First-principles data

1. Mo (No. 229), ordered Te-for-Mo substitution (1 per 16 Mo sites), neutral Mo15Te cell of symmetry Pm-3m, in tension along [100], other stresses relaxed: DFT-r2SCAN tensile stress (true) at 1% extension 3.01 GPa, tensile stress (true) at 2.5% extension 7.12 GPa, tensile stress (true) at 5% extension 13.2 GPa, tensile stress (true) at 7.5% extension 18.2 GPa, tensile stress (true) at 10% extension 21.7 GPa, tensile stress (true) at 12.5% extension 23.6 GPa
2. Co (No. 225), in tension along [100], other stresses relaxed: DFT-r2SCAN (remark: past the first instability in PBEsol) tensile stress (true) at 35% extension 37.1 GPa, tensile stress (true) at 37.5% extension 37.8 GPa, tensile stress (true) at 40% extension 38.2 GPa, tensile stress (true) at 42.5% extension 38.4 GPa, tensile stress (true) at 45% extension 38.3 GPa, tensile stress (true) at 47.5% extension 37.7 GPa